According to r2SCAN, GdIn₂ (P6/mmm) has a near-Fermi-level density of states (DOS, window half-width ≈ 0.2 eV) of 0.485 states/eV per atom, an average Fermi velocity of 5.778 10⁵ m/s, a spin polarization near the Fermi level of -38.37 % and a highest spin moment of any atom of 6.897 μB.
According to PBEsol, SrMoF₆ (C2/m) has a near-Fermi-level density of states (DOS, window half-width ≈ 0.2 eV) of 0.865 states/eV per atom, a spin polarization near the Fermi level of 100 % and a highest spin moment of any atom of 1.674 μB.
At the AM05 level, Mn₂B (I4/mcm) (-3% strain applied along the [100] axis) shows a near-Fermi-level density of states (DOS, window half-width ≈ 0.2 eV) of 0.830 states/eV per atom.
According to LDA, Au5Bi (P2/m) has a near-Fermi-level density of states (DOS, window half-width ≈ 0.2 eV) of 0.302 states/eV per atom.
At the LDA level, Ta4Au (I4/m) shows a near-Fermi-level density of states (DOS, window half-width ≈ 0.2 eV) of 0.862 states/eV per atom.
According to PBEsol, Fe₇Mn (Pmmm) has a near-Fermi-level density of states (DOS, window half-width ≈ 0.2 eV) of 1.003 states/eV per atom, a spin polarization near the Fermi level of 43.03 %, a G_Hill of 110.2 GPa, a Young's modulus (Voigt–Reuss–Hill average) of 285.4 GPa, a highest spin moment of any atom of 2.281 μB and a ν_H of 0.295.
At the SCAN+rVV10 level, Ag₂YAsO₄ (P2/m) (keeping the Na₂YAsO₄ lattice) shows a near-Fermi-level density of states (DOS, window half-width ≈ 0.2 eV) of 0.030 states/eV per atom.
At the HSE06 level, In3Al2P5 (C2/m) shows a near-Fermi-level density of states (DOS, window half-width ≈ 0.2 eV) of 0.330 states/eV per atom.
According to r2SCAN+D3(BJ), Hf2ZrSe4Te2 (Cm) (on the lattice of Hf2TiSe4Te2) has a near-Fermi-level density of states (DOS, window half-width ≈ 0.2 eV) of 0.128 states/eV per atom.
At the MS1 level, Y₃Se₂ (R3̄m) shows a near-Fermi-level density of states (DOS, window half-width ≈ 0.2 eV) of 0.780 states/eV per atom.
According to r2SCAN+D3(BJ), CuAgIrBr₆ (R3) (+1.2% isotropic strain within the (0001) plane) has a near-Fermi-level density of states (DOS, window half-width ≈ 0.2 eV) of 0.696 states/eV per atom, a spin polarization near the Fermi level of -75.51 %, a highest spin moment of any atom of 0.381 μB, a strain energy E_s of 1.805 meV per atom and a half-trace of the in-plane stress tensor (compression negative) of 0.957 GPa.
At the PBEsol level, Pd₅Sn₂ (P4/mmm) shows a near-Fermi-level density of states (DOS, window half-width ≈ 0.2 eV) of 0.178 states/eV per atom, a G_Hill of 57.15 GPa, a Young's modulus (Voigt–Reuss–Hill average) of 153.0 GPa, an elastic stiffness constant C11 of 209.9 GPa, an elastic stiffness constant C12 of 127.1 GPa and an elastic stiffness constant C13 of 137.3 GPa.
According to PBEsol+SOC, Fe₃CoN₄ (P4̄3m) has a near-Fermi-level density of states (DOS, window half-width ≈ 0.2 eV) of 0.545 states/eV per atom.
According to PBEsol, AlAsS₂ (P2/c) has a near-Fermi-level density of states (DOS, window half-width ≈ 0.2 eV) of 0.158 states/eV per atom.
At the WC level, Ga (Pa3̄) (remark: doubtful) shows a near-Fermi-level density of states (DOS, window half-width ≈ 0.2 eV) of 0.373 states/eV per atom.
According to vdW-DF2, PdNiInSn (P4mm) (-3.6% strain applied along the [001] axis) has a near-Fermi-level density of states (DOS, window half-width ≈ 0.2 eV) of 0.463 states/eV per atom and an average Fermi velocity of 6.253 10⁵ m/s.
At the LDA level, Sc₃S₄ (Cmmm) shows a near-Fermi-level density of states (DOS, window half-width ≈ 0.2 eV) of 0.241 states/eV per atom, a G_Hill of 60.11 GPa, a Young's modulus (Voigt–Reuss–Hill average) of 147.0 GPa, a ν_H of 0.223, a longitudinal acoustic velocity (polycrystalline average) of 7.074 km/s and a transverse elastic wave velocity in the polycrystal of 4.225 km/s.
At the rMS-RPBEl level, RuCu₃Al₄ (P4/mmm) shows a near-Fermi-level density of states (DOS, window half-width ≈ 0.2 eV) of 0.256 states/eV per atom.
At the HSEsol level, MnCo₂Ga₃ (P4/mmm) (keeping the MnCo₂Al₃ lattice) shows a near-Fermi-level density of states (DOS, window half-width ≈ 0.2 eV) of 0.228 states/eV per atom, a spin polarization near the Fermi level of -11.83 % and a highest spin moment of any atom of 4.170 μB.
According to HSE06+D3(BJ), NbPtS₂Se₂ (Cm) has a near-Fermi-level density of states (DOS, window half-width ≈ 0.2 eV) of 0.370 states/eV per atom.
According to TM, Nb₆CuP₂ (P6̄2m) (keeping the Zr₆CuP₂ lattice) has a near-Fermi-level density of states (DOS, window half-width ≈ 0.2 eV) of 0.982 states/eV per atom.
At the PBEsol level, Co₃Cu₂Ni (C2/m) (keeping the Co₃Cu₂Al lattice) (remark: doubtful: the average over energy may be far from the value at the Fermi level itself, and can even change the other way) shows a near-Fermi-level density of states (DOS, window half-width ≈ 0.2 eV) of 1.076 states/eV per atom.
According to WC, Pd5PbAs (P4/mmm) (on the lattice of Pd5PbP) has a near-Fermi-level density of states (DOS, window half-width ≈ 0.2 eV) of 0.412 states/eV per atom.
At the r2SCAN level, MoPtTi (Cmmm) shows a near-Fermi-level density of states (DOS, window half-width ≈ 0.2 eV) of 0.852 states/eV per atom.
According to PBEsol, MgBiSeS (R3m) has a near-Fermi-level density of states (DOS, window half-width ≈ 0.2 eV) of 0.336 states/eV per atom and an average Fermi velocity of 5.945 10⁵ m/s.
According to PBEsol, Hf₂TlN (R3m) has a near-Fermi-level density of states (DOS, window half-width ≈ 0.2 eV) of 0.382 states/eV per atom and an average Fermi velocity of 4.411 10⁵ m/s.
At the LDA level, Pd₆AgAl₂ (Fmmm) shows a near-Fermi-level density of states (DOS, window half-width ≈ 0.2 eV) of 0.359 states/eV per atom.
At the BLYP level, Y4Ir3Au (P4/mmm) (remark: doubtful) shows a near-Fermi-level density of states (DOS, window half-width ≈ 0.2 eV) of 0.471 states/eV per atom.
At the optB86b-vdW level, CsInCl3 (Pm-3m) shows a near-Fermi-level density of states (DOS, window half-width ≈ 0.2 eV) of 0.180 states/eV per atom.
According to r2SCAN+rVV10, Hf₃SSe₃Te₂ (Cm) ([010] axis strained by -2.25%, remaining dimensions unchanged) has a near-Fermi-level density of states (DOS, window half-width ≈ 0.2 eV) of 0.086 states/eV per atom, a strain energy E_s of 5.173 meV per atom and a uniaxial tensile stress (negative in compression) of -2.506 GPa.
According to PBEsol, CrFe₅Pd (R3m) has a near-Fermi-level density of states (DOS, window half-width ≈ 0.2 eV) of 1.375 states/eV per atom, a spin polarization near the Fermi level of 2.77 % and a highest spin moment of any atom of 2.437 μB.
At the LDA level, Hg₂Zn₂STe₃ (Pmmm) shows a near-Fermi-level density of states (DOS, window half-width ≈ 0.2 eV) of 0.366 states/eV per atom.